Simulation summary

PET-OMAD-S (machine-learned potential) predicts that Al5InN6 (space group P31m) (biaxially strained by -3% in the (0001) plane) has a strain energy Es of 26.48 meV/atom and a ⟨σ∥⟩ (tension positive) of -13.24 GPa.
PET-OMat-S (machine-learned potential) gives a two-dimensional (2D) nanosheet of W2MoS6 (uniaxially strained by +2.4% along a shortest lattice vector) a strain energy Es of 6.177 meV/atom and a uniaxial membrane stress (negative in compression) of 2.728 N/m.
MACE-MPA-0 (machine-learned potential) predicts that Ga2AlN3 (space group P6_3mc) (biaxially strained by -2% in the (10-10) plane) has a strain energy Es of 10.17 meV/atom and a ⟨σ∥⟩ (tension positive) of -7.297 GPa.
PET-OMat-S (machine-learned potential) gives SnSiGe2 (space group P3m1) (+1.5% uniaxial strain along [11-20]) a strain energy Es of 1.495 meV/atom and a uniaxial stress (tension positive) of 1.286 GPa.